Simulation summary

We ran HSE on GaLiO2 (P63/mmc) and found that its computed minimum direct band gap is 4.702 eV. Measurements on GaLiO2 (Pna21) find a band gap of 5.2 eV.

When SnO2 (P6222) is calculated with GGA-PBE, the computed minimum direct band gap is 2.016 eV. In the lab, SnO2 (P42/mnm) shows a band gap of 3.6 eV (bulk).

When B1 LiH is calculated with HSE03, the computed minimum direct band gap is 3.765 eV.

When a two-dimensional structure of AlLiBr4 is calculated with HSE, the computed minimum direct band gap is 4.412 eV.